Calculated properties

formula; symmetry; theory; result
Lu5Ru4In; P4/mmm; PBEsol; "C33 132.2 GPa; C44 52.53 GPa; ν_H 0.299; longitudinal wave speed c_L in a polycrystal 3.826 km/s; S-wave velocity of the polycrystalline material 2.048 km/s; Debye characteristic temperature from elastic data 255.0 K"
CrMoPt6; P-6m2; r2SCAN; "C33 379.5 GPa; C44 59.97 GPa; largest local magnetic moment (spin contribution) 3.357 Bohr magnetons; ν_H 0.351; longitudinal wave speed c_L in a polycrystal 4.537 km/s; S-wave velocity of the polycrystalline material 2.175 km/s"